First-principles data

[DFT (r2SCAN)] cuprite-type disilver oxide (remark: doubtful: it includes the strain energy of another functional's geometry): enthalpy of formation = -0.15 eV atom⁻¹; vs lab value: formation enthalpy = -31 kJ/mol (cubic, 298 K)
[MACE-MPA-0 (machine-learned potential)] TiGeO4 in Pmn21: enthalpy of formation = -2.48 eV atom⁻¹
[DFT (LDA)] rhombohedral GeSb2Se2Te2 in R3m, ultrathin sheet, number of layers: 1 (remark: doubtful: it includes the strain energy of another functional's geometry): enthalpy of formation = -0.08 eV atom⁻¹
[MACE-MPA-0 (machine-learned potential)] trigonal Cu6In3Sc2GaO12 in P-31m: enthalpy of formation = -1.70 eV atom⁻¹
[DFT-PBEsol] Ir2ZnB2 in I4/mmm: enthalpy of formation = -0.32 eV atom⁻¹
[revPBE] triclinic SnSSe in P1 (remark: doubtful: it includes the strain energy of another functional's geometry): enthalpy of formation = -0.24 eV atom⁻¹
[DFT-PBEsol] trigonal HfZr2S6 in P-3m1: enthalpy of formation = -1.39 eV atom⁻¹
[DFT-PBEsol] orthorhombic ordered Mg0.75Cd0.25F2 in Cmmm: enthalpy of formation = -3.19 eV atom⁻¹